Calculated properties

Calculations on Y10BC (space group P2/m) (1 + 1 superlattice) with r2SCAN yield an average nearest-neighbor distance around C (CN = 6) of 2.478 Å and an average nearest-neighbor distance around B (CN = 6) of 2.575 Å.